Simulation summary

Calculations on Cd5S2Se3 (#160) with DFT (PBEsol) yield a theoretical band gap of 0.5 eV. With HSE06 hybrid DFT, we obtain for the (11-20) surface of Ti4AuC2Sb (P-6m2) (4.7 Å film) a theoretical band gap of 0.0 eV.